DFT results

DFT-r2SCAN gives Sc3CoAg2 (P4/mmm) (remark: doubtful: it includes the strain energy of another functional's geometry) a formation energy of -0.31 eV/atom.

BLYP gives BaAlCuS3 (Cmcm) (remark: doubtful) a hole mass (harmonic mean over directions) of 0.909 m_e.

PBEsol+DMFT predicts that RuTiSc (P-62m, no. 189) has a largest lasting moment of a d shell in the paramagnet of 0.205 μB, a largest instantaneous moment of a d shell of 1.625 μB and a mass enhancement of the quasiparticles of 1.118.

DFT-PBEsol gives LiCdBN2 (I-4m2) an electron effective mass of 0.47 m_e.